[r2SCAN+rVV10] Al(110) slab, initially bare, with I surface coverage of 2.2 atoms per square nanometre, 0.90 nm² cell (remark: from a provisional projection): ⟨ICOHP⟩ of I–Al bonds, added I bound to 2 Al = -3.10 eV, mean iodine–aluminum bond order (ICOBI) for added iodine bound to 2 Al = 0.53